Simulation summary

α-quartz silicon dioxide, missing Si atom (v_Si), charge 0
functional: r2SCAN meta-GGA
remark: such values missed their lab check; the frozen core may make Si's shifts 10 to 20% too large
initial-state Si 2p core-level binding-energy shift relative to the perfect crystal (single atom 2.4 Å from the defect center, lower value of the 2 inequivalent sites at that distance): 0.49 eV
initial-state ΔE_B(Si 2p) w.r.t. perfect crystal (one atom at r = 2.4 Å from defect center, higher-valued of 2 site types at this r): 0.55 eV
Si 2p core-electron binding energy shift ΔCEBE referenced to defect-free bulk (initial-state model, mean of 2 atoms at a distance of 3.5 Å from the defect centre): 0.26 eV
initial-state Si 2p core-level shift ΔE_B with respect to the perfect crystal for the atom at 4.7 Å from the defect centre: 0.47 eV
initial-state Si 2p core-level shift ΔE_B with respect to the perfect crystal for the atom at 5.0 Å from the defect centre: 0.48 eV

bare TiN(100), reaction Ru(dmbd)(CO)3 → RuC9H10O3* (in which its C bonds to the surface's N; Ru(dmbd)(CO)3 = tricarbonyl(2,3-dimethylbutadiene)ruthenium), 1.16 nm² cell
functional: rev-vdW-DF2//r2SCAN+rVV10
remark: not checked against measurements
reaction energy before product desorption, relative to the separated reactants: -1.03 eV